First-principles data

Within LDA, wurtzite AlP [#186] is found to have a volume of 20.0 Å³ per atom.